hydrolysis of the In–O bond in the In$_{2}$O$_{3}$ cluster model InF$_{2}$(H$_{2}$O)-OIn(OH)$_{2}$(H$_{2}$O) by H2O in aqueous solution, +3 explicit H2O, pure H2O, hydrolysis by LC-ωPBE-D3(BJ)/SMD//B3LYP-D4 (remark: this method missed its lab check; the metal has fewer neighbors than in many solids, so may react far more easily than its film; the metal may hold too few waters; ωB97M-V's barriers on metals are below measured ones; forms with a further bridge, which can be much lower, were left out) -> Gibbs energy barrier at 25 °C (largest rise from the reactants or any minimum reached first) 48.4 kJ/mol, log10 of the Eyring rate per bond in s⁻¹ (25 °C, in pure water) 4.3
amorphous La2O3 on amorphous SiO2, O atom (bonded to 2 Si at 1.62 to 1.64 Å with an angle of 124°; 6.2 Å into the amorphous SiO2 from the interface) in a stack by HSE06 ΔSCF (remark: atoms' shifts narrowly missed their lab check; one small model of the interface; includes this model's interface dipole) -> core-level O 1s binding-energy shift (relative to the mean line inside the amorphous La2O3) 4.15 eV
tetragonal (P42/nmc) HfO2 with Gd on 6.25% of the cation sites and Nb on 6.25% of the cation sites, stress-free, one quasi-random Hf28Gd2Nb2O64 cell by DFT-LDA (remark: not checked against measurements; the tetragonal cell is distorted, and is tetragonal only on average) -> shortest edge of the pseudocubic cell 5.016 Å, middle edge of the pseudocubic cell 5.040 Å, longest edge of the pseudocubic cell 5.103 Å
NH$_{2}$/NH-terminated amorphous Si$_{3}$N$_{4}$ (4.3 NH$_{2}$/nm², 4.3 NH/nm²), bis(dimethylamino)dimethylsilane adsorbed, in-plane cell area 1.16 nm² by HSE06-D3(BJ)//r²SCAN+rVV10 (remark: not checked against measurements; one patch of a glass that a learned potential made; the slab has a lower form) -> molecular adsorption energy (negative if bound) -0.81 eV
GeAsSe (space group Pnna), B on Se's site by r²SCAN+rVV10 -> unpaired electrons (charge +1) 0.0, unpaired electrons (charge 0) 1, unpaired electrons (charge -1) 0.0, unpaired electrons (charge -2) 1, unpaired electrons (charge -3) 0.0, local moment on the B atom (charge 0, in its PAW sphere) 0.02 μB
an intermediate of the gas-phase ligand exchange Ni(CH2CHCH2)Cp + Al(CH3)3 → Ni(CH2CHCH2)(CH3) + Al(CH3)2Cp, singlet, with both the old and the new bonds by ωB97M-V//ωB97X-D3(BJ) (remark: not checked against measurements) -> enthalpy at 298 K relative to the separated reactants -15.5 kJ/mol
amorphous Ga$_{2}$O$_{3}$ (a-Ga$_{2}$O$_{3}$), O atom (bonded to 3 Ga at 1.87 to 1.88 Å), pristine, quenched model 4 by DFT (r2SCAN) (remark: such values missed their lab check; a learned potential made the glass) -> quadrupole coupling C_Q of ¹⁷O 6.22 MHz, field-gradient asymmetry η 0.42
H/Si(100)-(2×1) at one H per dimer atom, reaction Si-H* + SiCl4 → Si-SiCl3* + HCl, 1.18 nm² periodic slab, gas held at 10 Pa by transition-state theory on optB88-vdW//r²SCAN+rVV10 (remark: r2SCAN+rVV10 missed its lab check on sticking probabilities; an upper limit; other bonds change too; with estimated vibrations) -> log10 of the rate constant of the reaction from the adsorbed state in s⁻¹ (250 °C) -5.5
gaseous Ta(OH)2, name: dihydroxotantalum by ωB97M-V//ωB97X-D3(BJ) (remark: a ground state's spin is unsure) -> Ta 6s share of the orbital emptied by vertical ionization 65 %, Ta 5d share of the orbital emptied by vertical ionization 34 %, root-mean-square radius of the orbital emptied by vertical ionization 1.8 Å
gas-phase dissociative ionization e⁻ + GeH2Et2 → GeH2Et⁺ + C2H5 + 2 e⁻ by PBE0-D3(BJ)//ωB97X-D3(BJ) (remark: not checked against measurements) -> thermochemical threshold energy at 0 K 10.26 eV
CH$_{3}$C(O)OOH + GeH(OH)(GeH$_{3}$)$_{2}$ → CH$_{3}$COOH + GeH(OH)(GeH$_{3}$)(OGeH$_{3}$) (in water), purely implicit solvation in pure water, undissociated molecules at 1 M by r²SCAN-D4/SMD//B3LYP-D4 (remark: checked against only a few measurements) -> Gibbs energy of reaction at 25 °C -354.6 kJ/mol
the gas-phase reaction GaMe2(Me-amd) → GaMe2 + Me-amd, Me-amd: N,N'-dimethylacetamidinato by a collision-limit estimate on ωB97M-V//PBE0-D3(BJ) (remark: not checked against measurements; unsure, as CCSD(T) disagrees) -> log10 of an upper bound on the high-pressure rate constant in s⁻¹ (200 °C) -24.7, log10 of an upper bound on the high-pressure rate constant in s⁻¹ (300 °C) -17.0, log10 of an upper bound on the high-pressure rate constant in s⁻¹ (400 °C) -11.5